Sr3Ir4Zn2 (C2/m, no. 12) | r2SCAN meta-GGA | states at the Fermi level 0.64 per eV per atom